compound & space group & system & functional & remark & result \\
\hline
clean amorphous InGaZnO4 surface & - & one impact of a neutral 35 eV Ar atom, incident along the normal, aimed at a point 0.1 Å from the middle of the widest gap between the top atoms, on a line that passes 1.13 Å from O 1.8 Å below the top and 1.83 Å from Zn 2.4 Å below the top, slab at 0 K, at the moment of the greatest force on the projectile & r2SCAN molecular dynamics & one trajectory, not a mean; a learned potential made the glass & force on the incident particle 27.9 eV/Å; distance between the projectile and the nearest In atom 1.79 angstrom; signed depth of the projectile from the uppermost host atom (positive downward) 3.50 angstrom; E_kin of the projectile 1.21 eV \\
gas-phase dissociative ionization e⁻ + YCp2Br → YCpBr + Cp⁺ + 2 e⁻ & - & - & PBE0-D3(BJ)//ωB97X-D3(BJ) & not checked against measurements & thermochemical threshold at 0 K 12.71 eV \\
amorphous Ga-Zn oxide (Ga:Zn = 1:5) & - & Ga atom (neighbours O at 1.83, 1.83, 1.89 and 1.90 Å; nearest metal Ga at 3.15 Å; 4.43 Å from the defect) at an O vacancy holding one H (charge 0; as H on metal; the missing O was bonded to 2 Ga and 1 Zn; nearest metals Ga at 1.8 Å, Ga at 1.8 Å, Zn at 1.9 Å, Zn at 3.3 Å and Zn at 3.4 Å) & r²SCAN & not checked against measurements; a learned potential made the glass; it may ionize in a larger cell; this method's Ga and In couplings were 30 to 70% too small in two measured radicals; the isotropic part lacks core polarization; this form is never the stable one in HSE06 & isotropic hyperfine parameter for ⁶⁹Ga 52.5 MHz; smallest-magnitude principal value of the ⁶⁹Ga hyperfine tensor 51.0 MHz; intermediate-magnitude principal component of the gallium-69 hyperfine interaction 51.4 MHz; ⁶⁹Ga hyperfine tensor eigenvalue of greatest magnitude 55.0 MHz \\
zinc-blende SiGe & - & nearest-neighbor B_{Si}–V_{Si} pair, an ordered alloy, charge 0, Cs symmetry, local vibrational mode: the 3rd highest of 3, mainly a stretch of Ge-B & RPBE at r2SCAN's lattice & the cell may be too small; may depend on the cell's size and k-points & harmonic wavenumber 491 cm^-1 \\
monoclinic ZrO2 & P2_1/c & nearest-neighbor La_{Zr}–Si_{Zr} pair, charge -1, C1 symmetry, local vibrational mode: the highest of 3, mainly a stretch of O-Si & r²SCAN & its lab check passed, but had no case like this & harmonic wavenumber 955 cm^-1; harmonic vibrational frequency with silicon-30 substituted for the defect's silicon-28 atom 950 cm^-1; harmonic vibrational frequency with ¹⁸O substituted for ¹⁶O at an O site 1.62 Å from the defect Si atom 918 cm^-1 \\
In2O3 (amorphous) & - & In atom (neighbours O at 2.04, 2.14, 2.18, 2.21 and 2.45 Å; H at 1.87 Å; nearest metal In at 3.27 Å; 1.87 Å from the defect) at an O vacancy holding one H (charge -1; as H on metal; the missing O was bonded to 3 In; nearest metals In at 1.7 Å, In at 1.9 Å, In at 2.2 Å, In at 3.3 Å and In at 3.7 Å) & HSE06 ΔSCF on r2SCAN geometries & not checked against measurements; a learned potential made the glass; the structure isn't a minimum in HSE06; it may ionize in a larger cell; metals trap two of the electrons, and in HSE06 such forms are almost never as stable as charge +1; without the cell's charged background, about 0.2 eV higher per unit of positive charge & E_B(In 3d) − ⟨E_B(In 3d, defect-free film)⟩ -0.44 eV \\
monoclinic HfO2 & P21/c & N on O's site next to Ta on Hf's site, charge 0, on the O site with 4 Hf at 2.14 to 2.25 Å & r²SCAN & such values missed their lab check & O 1s ΔBE (initial state, defective minus perfect crystal, 2-atom average at 3.3 Å from the defect center) -0.04 eV; defect-induced change in the 1s binding energy of one oxygen atom 3.4 Å from the center of the defect (initial-state model, relative to the perfect crystal) -0.02 eV; defect-induced change in the 1s binding energy of one oxygen atom 3.7 Å from the center of the defect (initial-state model, relative to the perfect crystal) -0.03 eV; defect-induced change in the 1s binding energy of one oxygen atom 4.7 Å from the center of the defect (initial-state model, relative to the perfect crystal) -0.11 eV \\
wurtzite AlN & P63mc & C on N's site next to Zr on Al's site, charge +1, spin 1/2, about C3v symmetry, nucleus: Zr with 3 N at 2.04 Å and 1 C at 2.10 Å, part of the defect, 2.1 Å from the atom with the most spin & HSE06 & the isotropic part is numerically unsure by about 3 MHz; the isotropic part lacks core polarization & ⁹¹Zr isotropic hyperfine coupling constant -319 MHz \\
perovskite BaTiO3 with 1 Ba replaced by La and 1 Ti by Ga in a supercell of 8 formula units & - & one quasi-random cell, stress-free & r2SCAN+rVV10 & not checked against measurements & excess energy over a mechanical mixture of 0.875 perovskite BaTiO3 and 0.125 perovskite LaGaO3 21.8 meV per formula unit \\
Cl-precovered Mo(110) (8.9 Cl per nm²) with adsorbed CH3OH & - & 1.12 nm² cell & rev-vdW-DF2 & this method missed its lab check on clean surfaces & ΔE_ads (negative for stable adsorption) -0.20 eV \\
β-Si3N4(0001) with 6.0 NH2 and 6.0 NH per nm² & - & band of the rock of CH3 bonded to N (mixed with the antisymmetric N-C stretch of CH3 bonded to N; the 4th highest in wavenumber of 4 such; one mode per cell) at the reacting site after the step N-H* + SiMe3(NMe2) → N-SiMe2(NMe2)* + CH4, 1.5 nm² cell & PBEsol & such values missed their lab check in r2SCAN+rVV10; the product may have lower forms & harmonic wavenumber 1039 cm^-1 \\
interstitial H near the HfO2/Si(001) interface & - & 0.1 Å into the amorphous HfO2 from interface 2, the lower (001) face of Si against HfO2, bonded to 1 O at charge +1, bonded to 1 H at charge -1 & r²SCAN & one site in one model; a metastable level in HSE06; its rebonding leaves an atom further out short of a bond; the defect moves or rebonds away from this site; its depth differs with its charge; the same calculation in HSE06 missed its lab check & (0/-1) charge transition level above the Si VBM 0.28 eV \\
transition state for the gas-phase ligand-exchange reaction Rh(C2H5)2Cl + Zn(C2H5)2 → Rh(C2H5)3 + Zn(C2H5)Cl & - & singlet path & ωB97X-D3(BJ) & - & MBO of the extra Rh–H bond between the two reactants 0.17; internuclear distance R(C–Zn) of the additional bond between the two reactant fragments 2.30 angstrom; MBO of the extra C–Zn bond between the two reactants 0.33; internuclear distance R(H–Zn) of the additional bond between the two reactant fragments 2.02 angstrom; MBO of the extra H–Zn bond between the two reactants 0.12; sum of Hirshfeld charges on the atoms of the first reactant -0.26 e \\
ClF3 on W(110) with one threefold-hollow O per two surface W atoms in a (2×1) arrangement & - & coverage 0.88 per nm², reacted: split into Cl (on W) and 3 × F (on W), 3 Cl-F bonds opened & rev-vdW-DF2 & not checked against measurements & E_ads for reactive adsorption from the gas phase (negative if exothermic) -11.10 eV \\
hydroxylated (101) face of α-cristobalite SiO2 with 4.9 OH nm⁻² present as single silanols & - & band of the antisymmetric Si-C stretch of CH3 bonded to Si (mixed with the rock of CH3 bonded to Si; one mode per cell) at the reacting site after the step O-H* + SiMe3(NMe2) → O-SiMe3* + HNMe2, 1.6 nm² cell & r2SCAN+rVV10 & the product may have lower forms; less sure, as it couples to atoms that were held & band composition (share of the assigned motion) 41 % \\
amorphous mixed oxide of indium, gallium and zinc in the atomic proportions 2:3:1 & - & O atom (bonded to 2 In and 2 Ga; 3.83 Å from the defect) at interstitial H (charge +1; as a hydroxyl; nearest metals Ga at 2.4 Å, Ga at 2.6 Å, In at 2.7 Å, Ga at 2.8 Å and Ga at 3.0 Å) & r²SCAN & not checked against measurements; a learned potential made the glass; without the cell's charged background, about 0.2 eV higher per unit of positive charge; with the core hole its sign may differ & initial-state O 1s core-level binding energy shift relative to the O average in the defect-free film 0.23 eV; O 1s binding energy shift in the initial-state approximation, relative to the same atom without the defect 0.01 eV \\
HfZrO4 & Pc & nearest-neighbor Al_{Zr}–N_{O} pair, polar orthorhombic phase, Hf and Zr in alternate (001) planes, charge +3, spin 1/2, on the O site with 1 Hf and 2 Zr at a mean 2.11 Å, about C1 symmetry, nucleus: Zr with 7 O at 2.09 to 2.30 Å, 3.01 Å from the atom with the most spin & PBEsol on HSE06 geometries & the isotropic part is numerically unsure by about 3 MHz; the isotropic part lacks core polarization & ⁹¹Zr isotropic hyperfine coupling constant -4.57 MHz \\
substitutional S on the Si site near the Si(001) surface covered with Si3N4 & - & 3.3 Å into the Si from interface 1 & HISS & one site in one model; shallow levels aren't counted & preferred charge state for a Fermi level at the Si valence-band edge 2 e; equilibrium charge state at E_F = E_C in Si 0.00 e \\
thermal ALD of Ni2Al3 on Al-terminated Ni2Al3(10-11) from Ni(Me-amd)2, then Al(CH3CH(CH2)CH3)3 & - & doses: 10 Pa for 2 s then 100 Pa for 10 s, with 5 s purges, Me-amd: N,N'-dimethylacetamidinate & a mean-field microkinetic model on optB88-vdW//rev-vdW-DF2 (worse than guessing on published processes) & this model missed its lab check; growth from the precursor alone may be false; the precursor already loosens a ligand as it lands; the model has no sink for the precursor's carbon, so any that stays limits growth; saturation is unsure, as dense layers rebuild the surface; growth, off the film's composition, with solid C favoured; the co-reactant alone keeps depositing its own metal & net number of Al atoms deposited per unit area per cycle at 300 °C 0.00 atoms/nm²; net number of Ni atoms deposited per unit area per cycle at 300 °C 0.69 atoms/nm² \\
clean Si(111) 2×2 surface with Si adatoms & - & reaction In(CH3)3(g) → In(CH3)2* + CH3* (dissociative adsorption; In(CH3)2 goes to the Si rest atom and CH3 to the Si adatom) at an adatom and the nearest rest atom (bare Si and bare Si), 1.54 nm² cell & transition-state theory on HSE06-D3(BJ)//r2SCAN+rVV10 & r2SCAN+rVV10 missed its lab check on barriers & log10[k(400 °C)/s⁻¹], starting from the adsorbed state 12.1; log10[k(600 °C)/s⁻¹], starting from the adsorbed state 12.2; log10[k(800 °C)/s⁻¹], starting from the adsorbed state 12.2; log10[k(1000 °C)/s⁻¹], starting from the adsorbed state 12.3 \\
wurtzite zinc monoxide & - & potassium on the zinc site, charge 0, spin 1/2, about Cs symmetry, nucleus: Zn with 4 O at 1.93 to 2.04 Å, 2.04 Å from the atom with the most spin, mean of 2 alike & HSE06 & the isotropic part lacks core polarization & ⁶⁷Zn isotropic hyperfine interaction A_iso -15.9 MHz; axial hyperfine parameter b(⁶⁷Zn) (where A∥ = a + 2b) -1.06 MHz \\
gas-phase protolysis WH2Cp2 + PH3 → WH2(PH2)Cp + CpH & - & - & ωB97X-D3(BJ) & - & singlet TS entropy with respect to the isolated reactants (step 2 of 2, 298 K, 1 bar) -149.7 J/(mol K); zero-point energy contribution to the transition-state enthalpy relative to the separated reactants (singlet pathway, step 2 of 2) 2.3 kJ mol⁻¹ \\
amorphous gallium-zinc oxide (5:1 Ga:Zn) & - & Ga atom (bonded to 4 O; 2.52 Å from the defect) at an O vacancy with one H 2.8 Å away (charge -1; as H on metal; the missing O was bonded to 3 Ga; the metals nearest to the vacant site are Ga at 1.5 Å, Ga at 1.6 Å, Ga at 2.3 Å, Ga at 2.9 Å and Ga at 3.1 Å) & LAK on r2SCAN geometries & such values missed their lab check; a learned potential made the glass; metals trap two of the electrons & ⁷¹Ga NMR quadrupolar coupling parameter C_Q -11.3 MHz \\
Rh & Fm-3m & under a constant hydrostatic pressure of 4 GPa, in tension along [111], other stresses relaxed, stress and strain counted from the hydrostatic state & r²SCAN & run without spin, though a magnetic state lies lower at the highest stress & minimum eigenvalue of the acoustic tensor at 5% tensile strain 97.3 GPa; minimum eigenvalue of the acoustic tensor at 7.5% tensile strain 75.1 GPa \\